Simulation summary

compound & space group & theory & calculated band gap [eV] \\
\hline
PtAgBi₂ & P3̄m1 & HSE06 hybrid DFT & 0.0 \\